According to PBEsol on HSE06 geometries, the Ta–Sr complex (Ta(Zr)–Sr(Zr)) in monoclinic zirconium dioxide (charge 0, spin 1/2, about C1 symmetry, nucleus: Zr with 7 O at 2.04 to 2.31 Å, 3.91 Å from the atom with the most spin) (remark: this charge is never the stable one; the isotropic part is numerically unsure by about 3 MHz; the isotropic part lacks core polarization) has an isotropic ⁹¹Zr hyperfine coupling a of -4.47 MHz.